dried amorphous SiO2, with strained, exposed Si and 1.4 free OH per nm², C atom (bonded to 3 H and N; one of 6 alike) of intact adsorbed ZrCp(NMe2)3, coverage 0.69 per nm²
functional: r²SCAN ΔSCF on r²SCAN+rVV10 geometries
remark: its lab check passed, but had no case like this; one small patch, and a learned potential made the glass; the surface is metastable, as it has a lower form; partly dissociated, with a bond stretched by over 18%; at best metastable, as a reacted form is lower
C 1s binding energy (referenced to the vacuum level of the adsorbate-free surface, calibrated to one measured line): 291.70 eV